Computed values

Q: What does PBEsol give for the (110) β-RbCuC2 surface (6.3 Å thin film)?
A: The computed band-gap energy is 1.93 eV.

Task: estimate the PBEsol result for a neutral aluminum-site vacancy (6-fold site) in MgGaAlO4 in Cm, monoclinic (simulation box of 28 atoms).
Answer: total magnetic moment per cell 3 μ_B and maximum spin magnetic moment on a single atom 0.574 μ_B

Task: estimate the r²SCAN result for Ti3Ir3Si2Ge in P-6, hexagonal.
Answer: theoretical density 10.65 g/cm³, mean nearest-neighbor separation 2.492 Å, cell length a 6.346 Å, cell length c 3.795 Å, average distance between Ge and its 9 nearest neighbours 2.632 Å and average distance between Si and its 9 nearest neighbours 2.552 Å

Task: estimate the PBEsol result for MgTiZn2 in Fm-3m, cubic (remark: without LO-TO splitting).
Answer: highest Γ-point phonon frequency 275 cm⁻¹

Q: What does LAK give for neutral tantalum on the vanadium site in TaVW4 in P4/mmm, tetragonal (24-atom cell, chemical potentials of the pure elements) (remark: doubtful: it includes the strain energy of another functional's geometry)?
A: The formation energy is 0.31 eV.

Task: estimate the PBEsol result for neutral indium on the gallium site (site 2 of 2) in In2Ga2Al3P7 in P1, triclinic (28-atom cell, chemical potentials of the pure elements).
Answer: formation energy 0.41 eV

Task: estimate the PET-MAD-S 1.6 (machine-learned potential) result for the (110) RbCl2F surface in P4/mmm, tetragonal (16.8 Å thin film).
Answer: surface energy per unit area 0.12 J m-2

Q: What does HSE06 give for Cd8Hg2Te3SSe6 in Pm (remark: doubtful: it includes the strain energy of another functional's geometry)?
A: The E_mix (ref. Cd4HgS2Se3 and Cd4HgTe2Se3, both R3m) is 2.803 meV atom⁻¹.